[rev-vdW-DF2] TaPo2Te3 (Cmcm, no. 63): energy of formation = -0.11 eV per atom
[DFT-r2SCAN] CaLuHf2N4 (R-3m), (01-15) surface: work function = 2.13 eV
[DFT-r2SCAN] ThCoBi (F-43m), (100) surface, no spin: surface energy = 1.06 J/m²
[DFT-r2SCAN] CoNiBe3 intermetallic (I4mm, no. 107): net moment = 0.00 μB per atom
[r2SCAN, from the Fermi surface] YScTe2 (yttrium scandium telluride) (Pmma, no. 51): mean plasma frequency = 2.95 eV
[r2SCAN+rVV10] manganese germanium diarsenide (I-42d, no. 122): bulk modulus = 65 GPa
[r2SCAN+rVV10] Be3P2Se2 (I41/amd, no. 141): volume = 16.5 Å³ per atom
[r2SCAN+rVV10] HgB2S2 (P-3m1, no. 164): net moment = 0.00 μB per atom